CoLaH6 (R-3m, No. 166), (0001) in-plane biaxial strain of -1.5% / r²SCAN / E(ε) − E(0) 2.155 meV/atom / mean biaxial stress (tension positive) -2.796 GPa
PbSi3Ge4 (R3m, No. 160), -2.25% biaxial strain in (0001), no Poisson relaxation / PET-MAD-S 1.6 (machine-learned potential) / E(ε) − E(0) 12.21 meV/atom / mean biaxial stress (tension positive) -3.839 GPa